{"compound": "MnCu₃", "space_group": "#221", "method": "r2SCAN", "volume-specific absorption cross-section σ_abs/V of a small sphere in H₂O (400–700 nm) [μm²/μm³]": 14, "volume-specific absorption cross-section σ_abs/V of a small sphere in H₂O (700–1350 nm) [μm²/μm³]": 6.0}
{"compound": "Pt₂RhSi", "space_group": "#69", "method": "r2SCAN", "volume-specific absorption cross-section σ_abs/V of a small sphere in H₂O (400–700 nm) [μm²/μm³]": 12, "volume-specific absorption cross-section σ_abs/V of a small sphere in H₂O (700–1350 nm) [μm²/μm³]": 3.4}
{"compound": "CsCl-type PrZn", "method": "r2SCAN", "volume-specific absorption cross-section σ_abs/V of a small sphere in H₂O (400–700 nm) [μm²/μm³]": 16, "volume-specific absorption cross-section σ_abs/V of a small sphere in H₂O (700–1350 nm) [μm²/μm³]": 5.1}
{"compound": "Sr₂Pt₇", "space_group": "#166", "method": "r2SCAN", "volume-specific absorption cross-section σ_abs/V of a small sphere in H₂O (400–700 nm) [μm²/μm³]": 17, "volume-specific absorption cross-section σ_abs/V of a small sphere in H₂O (700–1350 nm) [μm²/μm³]": 4.2}
{"compound": "Ni₇Al", "space_group": "#225", "method": "r2SCAN", "volume-specific absorption cross-section σ_abs/V of a small sphere in H₂O (400–700 nm) [μm²/μm³]": 16, "volume-specific absorption cross-section σ_abs/V of a small sphere in H₂O (700–1350 nm) [μm²/μm³]": 3.6}
{"compound": "NiCu2Al6", "space_group": "Immm", "method": "r2SCAN", "volume-specific absorption cross-section σ_abs/V of a small sphere in H₂O (400–700 nm) [μm²/μm³]": 19, "volume-specific absorption cross-section σ_abs/V of a small sphere in H₂O (700–1350 nm) [μm²/μm³]": 1.8}
{"compound": "MgPd₉Ga₂", "space_group": "#123", "method": "r2SCAN", "volume-specific absorption cross-section σ_abs/V of a small sphere in H₂O (400–700 nm) [μm²/μm³]": 14, "volume-specific absorption cross-section σ_abs/V of a small sphere in H₂O (700–1350 nm) [μm²/μm³]": 5.0}
{"compound": "Cu₇Au₃Al₄", "space_group": "#12", "method": "r2SCAN", "volume-specific absorption cross-section σ_abs/V of a small sphere in H₂O (400–700 nm) [μm²/μm³]": 21, "volume-specific absorption cross-section σ_abs/V of a small sphere in H₂O (700–1350 nm) [μm²/μm³]": 3.4}
{"compound": "Mo₄Rh₅Zn", "space_group": "#123", "method": "r2SCAN", "volume-specific absorption cross-section σ_abs/V of a small sphere in H₂O (400–700 nm) [μm²/μm³]": 7.9, "volume-specific absorption cross-section σ_abs/V of a small sphere in H₂O (700–1350 nm) [μm²/μm³]": 3.1}
{"compound": "V6GeP", "space_group": "Pm-3", "method": "r2SCAN", "volume-specific absorption cross-section σ_abs/V of a small sphere in H₂O (400–700 nm) [μm²/μm³]": 9.9, "volume-specific absorption cross-section σ_abs/V of a small sphere in H₂O (700–1350 nm) [μm²/μm³]": 3.5}
{"compound": "Hf₃IrAl₃Ge₂", "space_group": "#189", "method": "r2SCAN", "volume-specific absorption cross-section σ_abs/V of a small sphere in H₂O (400–700 nm) [μm²/μm³]": 11, "volume-specific absorption cross-section σ_abs/V of a small sphere in H₂O (700–1350 nm) [μm²/μm³]": 4.9}
{"compound": "Zr₆AlTe₂", "space_group": "#189", "method": "r2SCAN", "volume-specific absorption cross-section σ_abs/V of a small sphere in H₂O (400–700 nm) [μm²/μm³]": 16, "volume-specific absorption cross-section σ_abs/V of a small sphere in H₂O (700–1350 nm) [μm²/μm³]": 3.7}
{"compound": "antiperovskite Co₃CuN", "method": "r2SCAN", "volume-specific absorption cross-section σ_abs/V of a small sphere in H₂O (400–700 nm) [μm²/μm³]": 16, "volume-specific absorption cross-section σ_abs/V of a small sphere in H₂O (700–1350 nm) [μm²/μm³]": 5.4}
{"compound": "LaNi₂P₂", "space_group": "#139", "method": "r2SCAN", "volume-specific absorption cross-section σ_abs/V of a small sphere in H₂O (400–700 nm) [μm²/μm³]": 22, "volume-specific absorption cross-section σ_abs/V of a small sphere in H₂O (700–1350 nm) [μm²/μm³]": 7.2}
{"compound": "SrAg₄In₈", "space_group": "#139", "method": "r2SCAN", "volume-specific absorption cross-section σ_abs/V of a small sphere in H₂O (400–700 nm) [μm²/μm³]": 9.2, "volume-specific absorption cross-section σ_abs/V of a small sphere in H₂O (700–1350 nm) [μm²/μm³]": 2.2}
{"compound": "CaBe2Ge2-type NdNi₂As₂", "method": "r2SCAN", "volume-specific absorption cross-section σ_abs/V of a small sphere in H₂O (400–700 nm) [μm²/μm³]": 17, "volume-specific absorption cross-section σ_abs/V of a small sphere in H₂O (700–1350 nm) [μm²/μm³]": 7.0}
{"compound": "Pd₂Zn₃Al", "space_group": "#15", "method": "r2SCAN", "volume-specific absorption cross-section σ_abs/V of a small sphere in H₂O (400–700 nm) [μm²/μm³]": 20, "volume-specific absorption cross-section σ_abs/V of a small sphere in H₂O (700–1350 nm) [μm²/μm³]": 3.9}
{"compound": "Sc2MgPd4Zn", "space_group": "R-3m", "method": "r2SCAN", "volume-specific absorption cross-section σ_abs/V of a small sphere in H₂O (400–700 nm) [μm²/μm³]": 28, "volume-specific absorption cross-section σ_abs/V of a small sphere in H₂O (700–1350 nm) [μm²/μm³]": 6.4}
{"compound": "Lu₄AsS₃", "space_group": "#139", "method": "r2SCAN", "volume-specific absorption cross-section σ_abs/V of a small sphere in H₂O (400–700 nm) [μm²/μm³]": 41, "volume-specific absorption cross-section σ_abs/V of a small sphere in H₂O (700–1350 nm) [μm²/μm³]": 5.0}
{"compound": "Sc₆C₂OS₃", "space_group": "#12", "method": "r2SCAN", "volume-specific absorption cross-section σ_abs/V of a small sphere in H₂O (400–700 nm) [μm²/μm³]": 11, "volume-specific absorption cross-section σ_abs/V of a small sphere in H₂O (700–1350 nm) [μm²/μm³]": 19}
{"compound": "Sc₃Ru₃As₂P", "space_group": "#189", "method": "r2SCAN", "volume-specific absorption cross-section σ_abs/V of a small sphere in H₂O (400–700 nm) [μm²/μm³]": 11, "volume-specific absorption cross-section σ_abs/V of a small sphere in H₂O (700–1350 nm) [μm²/μm³]": 5.3}
{"compound": "Ca₂LaZn₂", "space_group": "#63", "method": "r2SCAN", "volume-specific absorption cross-section σ_abs/V of a small sphere in H₂O (400–700 nm) [μm²/μm³]": 32, "volume-specific absorption cross-section σ_abs/V of a small sphere in H₂O (700–1350 nm) [μm²/μm³]": 5.4}
{"compound": "Ta₂Rh₉Cu", "space_group": "#123", "method": "r2SCAN", "volume-specific absorption cross-section σ_abs/V of a small sphere in H₂O (400–700 nm) [μm²/μm³]": 9.1, "volume-specific absorption cross-section σ_abs/V of a small sphere in H₂O (700–1350 nm) [μm²/μm³]": 3.0}
{"compound": "Y₆InGa₂", "space_group": "#71", "method": "r2SCAN", "volume-specific absorption cross-section σ_abs/V of a small sphere in H₂O (400–700 nm) [μm²/μm³]": 21, "volume-specific absorption cross-section σ_abs/V of a small sphere in H₂O (700–1350 nm) [μm²/μm³]": 5.1}